{"formula": "FrP3O8", "sg": "P-3", "xc": "r²SCAN", "average Bader charge of Fr [e]": 0.93, "average Bader charge of P [e]": 3.89, "average Bader charge of O [e]": -1.58}